GGA-PBEsol gives ordered Sn0.5Ge1.5SiN4 [Pm] ([100] axis strained uniaxially by -1%) a maximum distance from Si to its first-shell neighbors of 1.806 angstrom and an average Poisson strain of 0.237 %.